Rh(C2H4)2(C5H7O2) on CO-precovered Rh(111) (7.6 CO per nm²), 1.57 nm² cell, acac: acetylacetonate | r2SCAN+rVV10//rev-vdW-DF2 (remark: the same calculation in rev-vdW-DF2 missed its lab check on clean surfaces; it may split as it lands; the slab's lower magnetic state isn't used) | change in adsorption energy from the clean surface (positive if weaker): 0.55 eV
C2H5 adsorbed on the Mo(110) surface with 2.3 preadsorbed EtCp ligands per nm², supercell area of 1.75 nm² | RPBE//rev-vdW-DF2 (remark: the same calculation in rev-vdW-DF2 missed its lab check on clean surfaces; the clean surface's cell may differ in width) | change in adsorption energy from the clean surface (positive if weaker): 0.84 eV
chd adsorbed on Ru(0001) precovered with 1.9 (MeCp) per nm², 1.59 nm² cell, chd: 1,3-cyclohexadiene | optB88-vdW//rev-vdW-DF2 (remark: the same calculation in rev-vdW-DF2 missed its lab check on clean surfaces; the clean surface's cell may differ in width) | change in adsorption energy from the clean surface (positive if weaker): 0.32 eV
CH2CH2I on the methylcyclopentadienyl-modified Ir(111) slab (initial MeCp surface density 1.9 per nm²), supercell area of 1.61 nm² | r2SCAN+rVV10//rev-vdW-DF2 (remark: the same calculation in rev-vdW-DF2 missed its lab check on clean surfaces; the clean surface's cell may differ in width) | change in adsorption energy from the clean surface (positive if weaker): 0.30 eV